formula; symmetry; theory; formation energy [eV per atom]
ZrGaS2; R-3m; r2SCAN+rVV10; -1.16
Bi3PdNi2Y3; Pmm2; r2SCAN+rVV10; -0.80